Ti₈GaSb₂ [No. 12] by DFT-r2SCAN => average Bader charge of Ti 0.59 e, average Bader charge of Ga -1.52 e, average Bader charge of Sb -1.61 e
PuCBr [C2/m] by r2SCAN+rVV10 => average Bader charge of Pu 1.72 e, average Bader charge of C -1.07 e, average Bader charge of Br -0.65 e
SrLa₅F₁₇ [No. 8] by DFT-r2SCAN => me* (DOS) 36 m0, electron effective density of states (Nc) at 300 K 5.5e+21 cm⁻³, CB1–CB2 separation 0.01 eV, valence-band hole effective mass 4.2 m0, hole DOS effective mass 5.7 m0, 300 K effective density of valence-band states NV 3.4e+20 cm⁻³
MnFe7 [I4/mmm] by DFT-r2SCAN (remark: metallic, and in good metals electrons carry most of the heat) => bulk-to-shear modulus ratio 2.22, longitudinal sound velocity vL 5.77 km/s, speed of sound (transverse waves) 3.06 km/s, Debye-averaged speed of sound 3.42 km/s, Debye temperature θD 443 K, κL,min 1.3 W/(m·K)
ScPuS₃ [No. 62] by DFT-r2SCAN => conduction-band effective mass 11.00 m0
CaLaO₂I [No. 11] by r2SCAN+rVV10 => distance between the nearest lanthanum and oxygen atoms 2.22 Å, distance between the nearest calcium and oxygen atoms 2.26 Å, distance between the nearest calcium and iodine atoms 3.33 Å
Ca₆HfO₈ [No. 225] by DFT-r2SCAN => pressure derivative of the band gap 1.3 meV/GPa, calculated derivative of the band gap with respect to ln V -0.14 eV, calculated direct-gap volume deformation potential aV -0.14 eV, bulk modulus 109 GPa
GaV₂O₄ [No. 141] by r2SCAN+U => unscreened Drude plasma energy 1.75 eV, lowest principal unscreened plasma frequency 0.07 eV, energy of the lowest plasmon mode 1.02 eV, optical transparency window width ΔE above the plasmon 2.32 eV, opaque-surface solar absorptance α_sol 83 %, daylight transmission at 10 nm thickness 94 %
ZnFe₂F₆ [No. 14] by r2SCAN+U => calculated density 4.23 g/cm^3
Ca3Al2N4 [Pnna] by DFT-r2SCAN => hole effective mass along [010] 1.8 m0, hole effective mass along c 6.6 m0, hole mass along the a-axis 16 m0
ErRh₃Si₂ [No. 74] by DFT-r2SCAN => resistivity × MFP, worst axis 70.9 ×10⁻¹⁶ Ω m²
AgNp2I8 [C2/m] by r2SCAN+rVV10 => plasma frequency ωp 0.44 eV, √⟨v_F²⟩ 0.92 ×10⁵ m/s, ρ0λ product 261 ×10⁻¹⁶ Ω m², lowest plasma frequency ωp 0.14 eV, plasma frequency along the direction where it is highest 0.61 eV, best-axis ρλ 139 ×10⁻¹⁶ Ω m²
La₂AgZn₃Sn₄ [No. 115] by DFT-r2SCAN => La 5d partial density of states at the Fermi level per eV per La atom 0.34, La 4f partial density of states at the Fermi level per eV per La atom 0.16, Ag 4d partial density of states at the Fermi level per eV per Ag atom 0.035, Zn 3d partial density of states at the Fermi level per eV per Zn atom 0.007, Sn 5s partial density of states at the Fermi level per eV per Sn atom 0.035, Sn 5p partial density of states at the Fermi level per eV per Sn atom 0.22
Ba₃CaCuSi₆O₁₇ [No. 40] by DFT-r2SCAN => net magnetization 0.04 μ_B/atom
Sr₄Rh₂HfO₉ [No. 150] by DFT-r2SCAN => shear modulus G 53.0 GPa, Young's modulus 137 GPa, Poisson ratio 0.30, calculated density 6.61 g/cm^3, bulk modulus 111 GPa, elastic anisotropy (universal index) 0.39
Sc₅Pd₆Zn [No. 71] by DFT-r2SCAN => density of states at the Fermi level 0.52 per eV per atom